DFT results

am-InGaZnO4 with a surface OH concentration of 6.9 per nm², surface Zn atom (bonded to 3 O, and to Cl of the adsorbate; 0.8 Å below the adsorbate-free surface's top heavy atom) beside intact adsorbed AlMe2Cl, surface coverage 0.86 nm⁻²
functional: r²SCAN ΔSCF on r²SCAN+rVV10 geometries
remark: its lab check passed, but had no case like this; one small patch, and a learned potential made the glass; the surface is metastable, as it has a lower form; a bond of the surface opens
ΔBE(Zn 2p3/2) vs. the substrate peak: 0.69 eV
Zn 2p3/2 core-level shift excluding final-state screening, relative to the same line of the substrate: 0.44 eV
final-state component of the Zn 2p3/2 CLS (referenced to the substrate line): 0.25 eV